First-principles data

Task: estimate the HISS result for an Al–Al defect pair (AlHf–AlHf) in monoclinic HfO2 (total spin moment of 1 μB in the +1 charge state and 0 μB in the 0 charge state) (remark: the same atoms are lower as another defect; such barriers missed their lab check, and real ones can be far lower).
Answer: E_b,n (classical, CC diagram, q = +1 before capture) 2.20 eV and nonradiative electron capture barrier in the Marcus approximation, charge state +1 before capture 2.03 eV

Q: What does r2SCAN meta-GGA give for W on Al's site in wurtzite AlN (P63mc) (net spin 1 μB at charge +2 and 2 μB at charge +1) (remark: such barriers missed their lab check, and real ones can be far lower)?
A: The E_b,n (classical, CC diagram, q = +2 before capture) is 2.27 eV, the nonradiative electron capture barrier in the Marcus approximation, charge state +2 before capture is 1.90 eV and the Marcus barrier height for hole trapping at the defect with charge +1 is 0.35 eV.

Q: What does DD-r2SCAN give for a Ru-on-Ti substitution (RuTi) in rutile TiO2 (P4_2/mnm, no. 136) (total spin moment of 2 μB in the +2 charge state and 3 μB in the +1 charge state) (remark: depends on the cell's size; the host also self-traps holes; from an extrapolated curve; such barriers missed their lab check, and real ones can be far lower)?
A: The classical barrier for hole capture at charge state +1 (configuration-coordinate diagram) is 0.02 eV and the Marcus barrier height for hole trapping at the defect with charge +1 is 0.03 eV.

Task: estimate the DD-r2SCAN result for a Tc-on-Zn substitution in ZnO (net spin 3 μB at charge +2 and 4 μB at charge +1, in a metastable form at charge +2) (remark: such barriers missed their lab check, and real ones can be far lower).
Answer: E_b,n (classical, CC diagram, q = +2 before capture) 0.00 eV, nonradiative electron capture barrier in the Marcus approximation, charge state +2 before capture 0.00 eV and Marcus barrier height for hole trapping at the defect with charge +1 0.19 eV

Task: estimate the HISS result for a vacancy–Mg defect pair (VO–MgAl) in α-Al2O3 (total spin moment of 1 μB in the 0 charge state and 0 μB in the -1 charge state) (remark: such barriers missed their lab check, and real ones can be far lower).
Answer: E_b,n (classical, CC diagram, q = 0 before capture) 1.00 eV, nonradiative electron capture barrier in the Marcus approximation, charge state 0 before capture 0.80 eV, classical barrier for hole capture at charge state -1 (configuration-coordinate diagram) 2.12 eV and Marcus barrier height for hole trapping at the defect with charge -1 2.03 eV

Q: What does HISS give for a vanadium-on-Zr substitution in monoclinic ZrO2 (total spin moment of 2 μB in the -1 charge state and 3 μB in the -2 charge state) (remark: such barriers missed their lab check, and real ones can be far lower)?
A: The E_b,n (classical, CC diagram, q = -1 before capture) is 0.00 eV and the nonradiative electron capture barrier in the Marcus approximation, charge state -1 before capture is 0.00 eV.

Q: What does r2SCAN meta-GGA give for an O–N defect pair (O(i)–N(i)) in diamond cubic Si (Fd-3m, no. 227) (total spin moment of 1 μB in the 0 charge state and 0 μB in the -1 charge state) (remark: one charge is never the lowest (negative U); such barriers missed their lab check, and real ones can be far lower)?
A: The E_b,n (classical, CC diagram, q = 0 before capture) is 0.04 eV, the nonradiative electron capture barrier in the Marcus approximation, charge state 0 before capture is 0.04 eV and the Marcus barrier height for hole trapping at the defect with charge -1 is 0.57 eV.

Q: What does DD-r2SCAN give for a vacancy–Sc defect pair (VSi–ScSi) in 4H-SiC (one Si(h) and one Si(k) site, total magnetic moment 2 μB in charge state -1 and 3 μB in charge state -2, metastable configuration for charge -1) (remark: the same atoms are lower as another defect; may be a broken-symmetry spin state; the spin is unsure; the pair isn't bound at some charges; such barriers missed their lab check, and real ones can be far lower)?
A: The E_b,n (classical, CC diagram, q = -1 before capture) is 2.08 eV and the nonradiative electron capture barrier in the Marcus approximation, charge state -1 before capture is 2.03 eV.

Task: estimate the r2SCAN meta-GGA result for Mg on Si's site next to Si on N's site in β-Si3N4 (P63/m) (on the N site with 3 Si neighbours at a mean 1.73 Å, net spin 0 μB at charge +1 and 1 μB at charge 0) (remark: such barriers missed their lab check, and real ones can be far lower).
Answer: E_b,n (classical, CC diagram, q = +1 before capture) 0.98 eV, nonradiative electron capture barrier in the Marcus approximation, charge state +1 before capture 0.75 eV, classical barrier for hole capture at charge state 0 (configuration-coordinate diagram) 0.89 eV and Marcus barrier height for hole trapping at the defect with charge 0 0.60 eV

Task: estimate the HSE06 hybrid DFT result for a Sb-on-La substitution (SbLa) in hexagonal La2O3 (P-3m1, no. 164) (spin state with total moment 0 μB for defect charge +2 and 1 μB for defect charge +1, metastable form of the defect at charge +1) (remark: one charge is never the lowest (negative U); one vibration describes it poorly; the host also self-traps holes; such barriers missed their lab check, and real ones can be far lower).
Answer: classical barrier for hole capture at charge state +1 (configuration-coordinate diagram) 0.27 eV and Marcus barrier height for hole trapping at the defect with charge +1 0.22 eV

Q: What does DD-r2SCAN give for a Sn–P defect pair (SnSi–PSi) in α-quartz SiO2 (spin state with total moment 1 μB for defect charge 0 and 0 μB for defect charge -1, metastable form of the defect at charge -1) (remark: such barriers missed their lab check, and real ones can be far lower)?
A: The E_b,n (classical, CC diagram, q = 0 before capture) is 0.60 eV and the nonradiative electron capture barrier in the Marcus approximation, charge state 0 before capture is 0.48 eV.

Q: What does HSE06 hybrid DFT give for a P-on-O substitution (PO) in cassiterite (SnO2) (total spin moment of 1 μB in the +4 charge state and 0 μB in the +3 charge state) (remark: it has rearranged away from the named sites; one charge is never the lowest (negative U); the same atoms are lower as another defect; an unsure charge correction; from an extrapolated curve; such barriers missed their lab check, and real ones can be far lower)?
A: The E_b,n (classical, CC diagram, q = +4 before capture) is 0.00 eV, the nonradiative electron capture barrier in the Marcus approximation, charge state +4 before capture is 0.00 eV and the Marcus barrier height for hole trapping at the defect with charge +3 is 2.10 eV.